a-Al2O3 (7.2 OH/nm²), reaction O-[C3H9Si]* + MoO2Br2 → O-MoO2Br* + [C3H9Si]Br at a full inhibitor layer of (dimethylamino)trimethylsilane (bound by SiMe3(NMe2) + H* → SiC3H9* + C2H7N; 2.7 per nm²), less one molecule per cell,, 10 Pa gas pressure, 1.11 nm² cell / transition-state theory on rev-vdW-DF2//r2SCAN+rVV10 (remark: not checked against measurements; one patch of a glass that a learned potential made; the slab has a lower form; with estimated vibrations) / log10 k_fwd (k_fwd in s⁻¹, adsorbed reactant) at 400 °C 1.2